DFT results

According to r²SCAN, Re incorporated on the Si sublattice (Re_{Si}) in β-silicon nitride (P6_3/m) (spin magnetic moments of 1 and 2 μB in charge states -4 and -5, respectively, metastable in charge state -5) (remark: one charge is never the lowest (negative U); an unsure charge correction; one charge would lose its carrier to a band; such values missed their lab check) has a structural relaxation energy of the q = -4 state from the atomic positions of the q = -5 state of 0.88 eV, a Huang–Rhys factor for lattice relaxation after the charge-state change -5 → -4, evaluated in charge state -4 of 29, an effective phonon energy at charge -4, -4/-5 configuration coordinate of 24 meV, a structural relaxation energy of the q = -5 state from the atomic positions of the q = -4 state of 1.13 eV, a Huang–Rhys factor for lattice relaxation after the charge-state change -4 → -5, evaluated in charge state -5 of 34 and an effective phonon energy at charge -5, -4/-5 configuration coordinate of 29 meV.
At the DD-r²SCAN level, C incorporated on the O sublattice (C_{O}) in m-hafnium oxide (O site in a shell of 3 Hf, mean radius 2.08 Å, charge states +1 and 0 with net moments of 1 μB and 0 μB respectively, the 0 state being metastable) (remark: it has rearranged away from the named sites; one charge is never the lowest (negative U); such values missed their lab check) shows a structural relaxation energy of the q = +1 state from the atomic positions of the q = 0 state of 1.53 eV, a Huang–Rhys factor for lattice relaxation after the charge-state change 0 → +1, evaluated in charge state +1 of 66, an effective phonon energy at charge +1, +1/0 configuration coordinate of 20 meV, a structural relaxation energy of the q = 0 state from the atomic positions of the q = +1 state of 1.39 eV, a Huang–Rhys factor for lattice relaxation after the charge-state change +1 → 0, evaluated in charge state 0 of 44 and an effective phonon energy at charge 0, +1/0 configuration coordinate of 28 meV.
At the HSE06 level, a vacancy of Si in α-quartz SiO2 (P3221) (net spin 0 μB at charge -2 and 1 μB at charge -3) (remark: a lower electronic state was found; an unsure charge correction; such values missed their lab check) shows a structural relaxation energy of the q = -2 state from the atomic positions of the q = -3 state of 3.18 eV.
According to HSE06, the P-H pair (P_{Si}–H_{i}) in 4H-silicon carbide (Si_h site, net magnetic moment 1 μB at q = +1 and 0 μB at q = 0, not the lowest-energy form but a metastable one at q = +1) (remark: one charge is never the lowest (negative U); such values missed their lab check) has a structural relaxation energy of the q = +1 state from the atomic positions of the q = 0 state of 0.76 eV, a Huang–Rhys factor for lattice relaxation after the charge-state change 0 → +1, evaluated in charge state +1 of 12, an effective phonon energy at charge +1, +1/0 configuration coordinate of 59 meV, a structural relaxation energy of the q = 0 state from the atomic positions of the q = +1 state of 0.81 eV, a Huang–Rhys factor for lattice relaxation after the charge-state change +1 → 0, evaluated in charge state 0 of 11 and an effective phonon energy at charge 0, +1/0 configuration coordinate of 72 meV.
At the HSE06 level, the vacancy-O pair (V_{Si}–O_{i}) in diamond cubic silicon (Fd-3m) (μ_tot(q = +1) = 1 μB, μ_tot(q = 0) = 0 μB) (remark: a lower electronic state was found; such values missed their lab check) shows a structural relaxation energy of the q = 0 state from the atomic positions of the q = +1 state of 0.35 eV.
At the HSE06 level, Se on O's site in InGaZnO4 (P2/m) (with its cations ordered, on the O site with 1 Ga + 3 In neighbours at a mean 2.15 Å, net spin 1 μB at charge +1 and 0 μB at charge 0, in a metastable form at charge +1) (remark: one charge is never the lowest (negative U); such values missed their lab check) shows a structural relaxation energy of the q = +1 state from the atomic positions of the q = 0 state of 0.72 eV, a Huang–Rhys factor for lattice relaxation after the charge-state change 0 → +1, evaluated in charge state +1 of 24, an effective phonon energy at charge +1, +1/0 configuration coordinate of 22 meV, a structural relaxation energy of the q = 0 state from the atomic positions of the q = +1 state of 0.97 eV, a Huang–Rhys factor for lattice relaxation after the charge-state change +1 → 0, evaluated in charge state 0 of 31 and an effective phonon energy at charge 0, +1/0 configuration coordinate of 27 meV.
According to r²SCAN, Hf incorporated on the Al sublattice (Hf_{Al}) in α-alumina (R-3c) (μ_tot(q = 0) = 1 μB, μ_tot(q = -1) = 0 μB) (remark: such values missed their lab check) has a structural relaxation energy of the q = 0 state from the atomic positions of the q = -1 state of 2.40 eV.